Simulation summary

At the r2SCAN ΔSCF on r2SCAN+rVV10 geometries level, a surface In atom (bonded to 4 O; 4.3 Å below the adsorbate-free surface's top heavy atom) beside the adsorbed product of the step O-H* + O-GaMe2* → (O)2GaMe* + CH4 (earlier: GaMe3 binds at O-H and loses Me as CH4) on a-InGaZnO4 functionalized with OH at 6.9 groups/nm² (surface coverage 0.86 nm⁻²) (remark: its lab check passed, but had no case like this; one small patch, and a learned potential made the glass; the surface is metastable, as it has a lower form; the product may have lower forms) shows an In 3d5/2 relative binding energy (substrate line set to zero) of 0.30 eV, an initial-state contribution to the In 3d5/2 core-level shift relative to the substrate peak of 0.28 eV and a final-state (screening) contribution to the In 3d5/2 binding energy shift from the substrate line of 0.02 eV.